Within PET-OMat-S+D3(BJ) (machine-learned potential), t-selenium (ε_biax = -0.8% in the (10-10) plane) is found to have a lowest q = 0 optical phonon frequency ν_opt (minus sign if imaginary) of 115.7 cm^-1.
Within PET-OMAD-S (machine-learned potential), Au3In2Ag [C2/m] (remark: doubtful: it relaxed to a cell whose proportions differ from the given one's by over 8%) is found to have a lowest q = 0 optical phonon frequency ν_opt (minus sign if imaginary) of -33.95 cm^-1.